rhombohedral Bi₃SbTe₆ (R3̄m), point defect As_Te, ordered alloy, 6c site coordinated by 3 Bi (mean distance 3.07 Å), elemental reservoirs; r2SCAN+rVV10 with HSE06 band edges (remark: not checked against measurements); formation energy (E_F = E_g/2): 0.70 eV; thermodynamically stable charge state at E_F = E_VBM + E_g/2: -1 e
the reaction Si2Cl6* → 2 SiCl3* on Co/Si-terminated CoSi(100) precovered with 1.9 (EtCp) per nm², 1.56 nm² cell; optB88-vdW//rev-vdW-DF2 (remark: the same calculation in rev-vdW-DF2 missed its lab check on clean surfaces' barriers; the barrier may be far too high, as the top wasn't joined to the reactant; no saddle, as the path falls straight to the products); maximum energy along the proposed reaction path, relative to the adsorbed reactant: 1.20 eV; apparent activation energy along the proposed path, relative to the reactant in the gas phase: -0.47 eV
V_O near the a-La₂O₃/a-HfO₂ interface, 3.5 Å from interface 1 in a-La₂O₃, coordinated by 4 La; HSE06 hybrid DFT (remark: one site in one model; a metastable level; the glass itself may hold the carrier; includes a wider rearrangement of the stack; not converged with the cell's size; this method missed its lab check); (0/-1) charge transition level above the VBM of amorphous HfO₂: 5.29 eV; energy from the 0/-1 transition level up to the amorphous HfO₂ CBM: 0.27 eV
amorphous indium gallium zinc oxide with an atomic ratio of In:Ga:Zn = 2:3:1, O atom (bonded to 2 In and 1 Ga; 1.70 Å from the defect) at interstitial H (charge -1; as a hydroxyl; nearest metals Ga at 2.5 Å, In at 2.7 Å, In at 2.8 Å, In at 3.0 Å and Ga at 3.0 Å); LAK on r2SCAN geometries (remark: such values missed their lab check; a learned potential made the glass; it may ionize in a larger cell; metals trap two of the electrons, and in HSE06 such forms are almost never as stable as charge +1); ¹⁷O quadrupolar coupling constant C_Q: -3.00 MHz
4H-silicon carbide, Oᵢ–Ti_Si center, 4H polytype, charge +1, spin 1/2, on the quasi-cubic site of Si, about Cs symmetry, nucleus: O with 1 C at 1.37 Å, 1 Si at 1.69 Å and 1 Ti at 1.93 Å, part of the defect, 1.37 Å from the atom with the most spin; DD-PBE0 on HSE06 geometries; isotropic part of the ¹⁷O hyperfine tensor: -4.12 MHz; ¹⁷O anisotropic HFCC A_aniso (A∥ = A_iso + 2A_aniso): -11.3 MHz; ¹⁷O quadrupolar coupling constant C_Q: 8.85 MHz; atomic spin population (Voronoi partitioning): 0.067 electrons
low-cristobalite SiO₂(101) with 4.9 NH₂ per square nanometre, etch step (*O)3SiF + HCl(g) → (*O)2SiClF + *OH (HCl breaking the Si-O back bond), computational cell spanning 1.63 nm² in the surface plane; HSE06-D3(BJ)//r2SCAN+rVV10 with a CCSD(T) cluster correction (remark: r2SCAN+rVV10 missed its lab check on barriers; a proton is already shared or passed in the adsorbed state; the surface is metastable, as it has a lower form); activation energy E_a with respect to the adsorbed reactant state: 1.80 eV
the reactant complex of the gas-phase ligand exchange GaH2(C2H5) + BH3 → GaH3 + BH2CH2CH3, singlet; PW6B95-D3(BJ)//ωB97X-D3(BJ) (remark: not checked against measurements); enthalpy relative to the separated reactants at 298 K: -154.3 kJ mol⁻¹
inward migration of atomic fluorine at the (100) surface of molybdenum, 1.3 fluorine atoms nm⁻², surface to subsurface (depth ≤ 2.15 Å), most stable site in each region; RPBE on rescaled rev-vdW-DF2 geometries (remark: not checked against measurements); ZPE-uncorrected overall barrier: 5.79 eV